According to rev-vdW-DF2, the band of the Si-O stretch of OH bonded to Si (mixed with the motion of the slab's own bonds; the lower in wavenumber of 2 such; 2 modes per cell) at the reacting site after the step O-SiMe3* + SiCl4 → O-SiCl3* + SiMe3Cl (earlier: SiMe3(NMe2) binds at O-H and loses NMe2 as HNMe2) on α-cristobalite SiO$_2$(101) slab bearing 4.9 single silanols (≡Si-OH) per square nanometer of surface (A$_{cell}$ = 1.6 nm²) (remark: such values missed their lab check in r2SCAN+rVV10; the product may have lower forms) has an intensity-weighted mean harmonic frequency of 915 cm⁻¹.
According to rev-vdW-DF2, the band of the bend of OH bonded to two Zn (the 3rd highest in wavenumber of 3 such; one mode per cell) at the reacting site before the step O-MoO2Cl* + H2O → O-MoO2(OH)* + HCl (earlier: MoO2Cl2 binds at O-H and loses Cl as HCl) on amorphous InGaZnO4 with 6.9 OH per nm² (1.2 nm² cell) (remark: such values missed their lab check in r2SCAN+rVV10; one small patch, and a learned potential made the glass) has a band position (harmonic approximation) of 843 cm⁻¹.
At the HSE06 at r2SCAN's lattice level, N on As's site next to O on As's site in zinc-blende GaAs (space group F-43m) (charge +1, Cs symmetry, local vibrational mode: the highest of 6, mainly a stretch of Ga-N) shows a harmonic mode frequency ω (64-site supercell, Brillouin zone sampled at one point) of 527 cm⁻¹.
According to r2SCAN+rVV10, a gain peak (mostly the rock of CH3 bonded to C) in the infrared difference spectrum (after less before, reacting groups only, field normal to the surface, 20 cm-1 line width) of the step ZnEt2 → ZnEt* + Et* on bare Mo(110) surface (A$_{cell}$ = 1.1 nm²) (remark: such values missed their lab check in r2SCAN+rVV10; the product may have lower forms) has a band position (harmonic approximation) of 1143 cm⁻¹.
At the r²SCAN level, the Cd$_\text{In}$–P$_\text{In}$ center in zinc-blende indium phosphide (space group #216) (charge -1, C1 symmetry, local vibrational mode: the 3rd highest of 10, mostly of atoms other than the defect's P, in a phonon gap) (remark: its lab check passed, but had no case like this; less sure, as it changed much with one k-point) shows a harmonic wavenumber ν̃ of 285 cm⁻¹.
At the rev-vdW-DF2 level, the band of the wag of SiH2 bonded to Cl and Ge (one mode per cell) at the reacting site after the step SiH3Cl(g) → SiH2Cl* + H* (at the two atoms of one dimer (bare Si and bare Ge)) on adsorbate-free Si(001)-(2x1) (A$_{cell}$ = 2.4 nm²) (remark: the product may have lower forms) shows a band position (harmonic approximation) of 751 cm⁻¹.
According to rev-vdW-DF2, the band of the Ru-O stretch of O bonded to Mo and Ru (mixed with the Mo-Cl stretch of Cl bonded to Mo; one mode per cell) at the reacting site after the step MoO2Cl2 → MoOCl2* + O* on bare Ru(0001) surface (A$_{cell}$ = 1.0 nm²) (remark: such values missed their lab check in r2SCAN+rVV10; the product may have lower forms) has a band position (harmonic approximation) of 358 cm⁻¹.
According to r2SCAN+rVV10, a gain peak (mostly the antisymmetric deformation of CH3 bonded to Si) in the infrared difference spectrum (after less before, reacting groups only, field normal to the surface, 20 cm-1 line width) of the step N-H* + SiMe3(NMe2) → N-SiMe3* + HNMe2 on aminated monoclinic HfO$_2$(001) covered with bridging NH$_2$ (3.8 per nm²) and bridging OH (3.8 per nm²) (A$_{cell}$ = 1.1 nm²) (remark: such values missed their lab check in r2SCAN+rVV10; the product may have lower forms) has a band position (harmonic approximation) of 1462 cm⁻¹.
At the r2SCAN+rVV10 level, a gain peak (mostly the rock of CH3 bonded to N) in the infrared difference spectrum (after less before, reacting groups only, field normal to the surface, 20 cm-1 line width) of the step O-H* + Hf(NMe2)4 → O-Hf(NMe2)3* + HNMe2 on β-Si3N4(0001) with 6.0 OH and 6.0 NH per nm² (1.5 nm² cell) (remark: such values missed their lab check in r2SCAN+rVV10; the product may have lower forms) shows a band position (harmonic approximation) of 1287 cm⁻¹.
According to r²SCAN, the Be$_\text{Ga}$–F$_\text{N}$ center in α-gallium nitride (charge -1, C1 but nearly Cs symmetry, local vibrational mode: the highest of 4) (remark: may lie within the host's longitudinal optical band) has a harmonic wavenumber ν̃ of 754 cm⁻¹.